Computed values

According to r2SCAN+rVV10, an electron trapped by its own lattice distortion in tetragonal HgSe2Zn (I-42d) (remark: no self-trapped carrier was found) has an energy gain of the trapped state over the delocalized state of 0.00 eV.